hydroxylated wurtzite ZnO(0001) (5.6 bridging OH/nm²), surface Zn atom (bonded to 3 O, and to N of the adsorbate; 1.6 Å below the adsorbate-free surface's top heavy atom) beside intact adsorbed aniline, coverage 0.92 per nm² by r2SCAN ΔSCF on r2SCAN+rVV10 geometries (remark: the slab has an unscreened polarization field; a bond of the surface opens) -> screening component of the substrate-referenced zinc 2p3/2 binding-energy shift -0.05 eV